Simulation summary

Calculations on SrCaPt2Ga2 in P-3m1 with GGA-PBEsol yield an atomic volume of 21.7 Å^3/atom.